First-principles data

FeCoSi (Pnma), at 2.5 GPa | HISS (remark: doubtful: the run may have ended in a false, metastable or unconverged electronic or spin state) | net magnetization 1.2 μ_B/atom
Cr₄ZnGa (P4/nmm) | r2SCAN+rVV10 (remark: not the ground state; doubtful) | net magnetization 0.0 μ_B/atom
Magnéli phase V₈O₁₅, +2.25% uniaxial deformation along [010], cell otherwise fixed | DFT (PBEsol) (remark: doubtful: the smearing may have much effect on the result) | net magnetization 0.4 μ_B/atom
Cu3GeO4 (I-42m) | DFT-LDA | net magnetization 0.1 μ_B/atom
GdCdAsO (P4/nmm), -0.8% isotropic strain within the (001) plane | HLE17 | net magnetization 1.8 μ_B/atom
PbMn2F6 (P-31m), on the lattice of PbCo2F6 | WC | net magnetization 1.1 μ_B/atom
Mg2Cr2O7 (C2/m), spins up-up-down | r2SCAN meta-GGA | net magnetization 0.1 μ_B/atom
HfMn₂Ga₅ (I4/mmm), ferromagnetic order | LAK | net magnetization 0.8 μ_B/atom
Mo4IrCoSi2 (P-4m2) | DFT-LDA | net magnetization 0.1 μ_B/atom
RuCo3 (P-6m2) | DFT (PBEsol) | net magnetization 1.0 μ_B/atom
Mn4N (Pm-3m), -1.5% biaxial strain in the (110) plane | r2SCAN meta-GGA | net magnetization 2.8 μ_B/atom [measured: unstrained Mn4N (Pm-3m): saturation moment per atom = 0.2 μB]
Co₅Ag₃ (Pmm2) | DFT (PBEsol) | net magnetization 1.0 μ_B/atom
Fe2Si (P-3m1), -1% biaxial strain in the (0001) plane | MS1 (remark: doubtful) | net magnetization 0.7 μ_B/atom
C10H24N2NiO6 (C2), at 4 GPa | r2SCAN+SOC | net magnetization 0.0 μ_B/atom
RbMnBi (P4/nmm) | r2SCAN+rVV10 | net magnetization 0.0 μ_B/atom
MnRu₅Ga₄ (P4/mmm) | optB86b-vdW | net magnetization 0.2 μ_B/atom
Mn2AlAu (P4/mmm) | DFT (PBEsol) | net magnetization 1.5 μ_B/atom
MnCoAl₄O₈ (F-43m) | DFT (PBEsol) (remark: not the ground state) | net magnetization 0.6 μ_B/atom
Mn₂Hf₂CSi₂ (I4/mmm), ferromagnetic order | AM05 | net magnetization 0.2 μ_B/atom
Mn2CoCd (F-43m) | r2SCAN meta-GGA (remark: not the ground state) | net magnetization 2.3 μ_B/atom
Co2PtCu4 (Imm2) | BEEF-vdW | net magnetization 0.5 μ_B/atom
HfFe₂Al (Fm-3m) | DFT (PBEsol) | net magnetization 0.2 μ_B/atom
TaRuAgO₆ (P312) | rMS-RPBEl | net magnetization 0.2 μ_B/atom
Co₂OS (Pmmn), at the lattice parameters of Mg₂OS | DFT (PBEsol) | net magnetization 1.0 μ_B/atom